DFT results

electron-impact cracking of InH(OH)2 gas to In(OH)2⁺ + H + 2e⁻ was studied in CCSD(T)//ωB97X-D3(BJ) (remark: not checked against measurements), where its 0 K thermochemical threshold energy equals 10.64 eV.
dissociative electron attachment to gas-phase Bi(SiH3)3 forming SiH3⁻ and Bi(SiH3)2 was studied in B2GP-PLYP-D3(BJ)//ωB97X-D3(BJ) (remark: not checked against measurements), where its 0 K thermochemical threshold energy equals 1.07 eV.
Within ωB97M-V//ωB97X-D3(BJ), dissociative electron attachment to gas-phase CF2ICF2I yielding I⁻ and CF2ICF2 (parent molecule: tetrafluoro-1,2-diiodoethane) (remark: not checked against measurements) is found to have a 0 K thermochemical threshold energy of -0.80 eV.
the gas-phase dissociative electron attachment e⁻ + PCl2(OEt) → PCl(OEt)⁻ + Cl was studied in B2GP-PLYP-D3(BJ)//ωB97X-D3(BJ) (remark: not checked against measurements), where its 0 K thermochemical threshold energy equals 2.49 eV.
Within B2GP-PLYP-D3(BJ)//ωB97X-D3(BJ), the gas-phase dissociative ionization e⁻ + SnH3(tBu) → SnH3 + tBu⁺ + 2 e⁻ (remark: not checked against measurements) is found to have a 0 K thermochemical threshold energy of 9.25 eV.
dissociative electron attachment to gas-phase GeH(OH) forming OH⁻ and GeH was studied in B2GP-PLYP-D3(BJ)//ωB97X-D3(BJ) (remark: not checked against measurements), where its 0 K thermochemical threshold energy equals 2.54 eV.
Within CCSD(T)//ωB97X-D3(BJ), the AlH⁺ + SiH3⁻ channel in the electron-impact ion-pair dissociation of gas-phase AlH(SiH3) (remark: not checked against measurements) is found to have a 0 K thermochemical threshold energy of 8.41 eV.
dissociative ionization of gaseous TiF2Cl2 into TiF2Cl + Cl⁺ + 2 e⁻ by electron impact was studied in B2GP-PLYP-D3(BJ)//ωB97X-D3(BJ) (remark: not checked against measurements), where its 0 K thermochemical threshold energy equals 16.88 eV.
the gas-phase dissociative electron attachment e⁻ + ZrOCl → ZrO + Cl⁻ was studied in ωB97M-V//ωB97X-D3(BJ) (remark: not checked against measurements; a ground state's spin is unsure; spin-contaminated), where its 0 K thermochemical threshold energy equals 1.23 eV.
the gas-phase dissociative ionization e⁻ + IrMeCl2 → IrMeCl⁺ + Cl + 2 e⁻ was studied in B2GP-PLYP-D3(BJ)//ωB97X-D3(BJ) (remark: not checked against measurements), where its 0 K thermochemical threshold energy equals 12.23 eV.
Within B2GP-PLYP-D3(BJ)//ωB97X-D3(BJ), the gas-phase dissociative electron attachment e⁻ + SiCl(NHMe) → SiCl + NHMe⁻ (remark: not checked against measurements) is found to have a 0 K thermochemical threshold energy of 3.91 eV.
the Br-loss channel forming VO2⁻ in DEA to gaseous VO2Br was studied in B2GP-PLYP-D3(BJ)//ωB97X-D3(BJ) (remark: not checked against measurements; the double hybrid and the other functionals disagree), where its 0 K thermochemical threshold energy equals 2.48 eV.
Within CCSD(T)//ωB97X-D3(BJ), dissociative ionization of gaseous AlCl2(NC4H8) into AlCl(NC4H8) + Cl⁺ + 2 e⁻ by electron impact (ligand: pyrrolidino) (remark: not checked against measurements) is found to have a 0 K thermochemical threshold energy of 18.01 eV.
dissociative ionization of gaseous RuOBr3 into RuOBr2 + Br⁺ + 2 e⁻ by electron impact was studied in ωB97M-V//ωB97X-D3(BJ) (remark: not checked against measurements; a ground state's spin is unsure), where its 0 K thermochemical threshold energy equals 13.37 eV.
the gas-phase dissociative ionization e⁻ + cyclohexanone → C6H9O (SMILES O=C1[CH]CCCC1) + H⁺ + 2 e⁻ was studied in B2GP-PLYP-D3(BJ)//ωB97X-D3(BJ) (remark: this method's mean absolute error is over its lab check's limit), where its 0 K thermochemical threshold energy equals 17.39 eV.
the gas-phase dissociative ionization e⁻ + IrCp(C2Me2)(CO) → IrCp(C2Me2)⁺ + CO + 2 e⁻ (C2Me2: 2-butyne) was studied in PBE0-D3(BJ)//ωB97X-D3(BJ) (remark: not checked against measurements), where its 0 K thermochemical threshold energy equals 8.37 eV.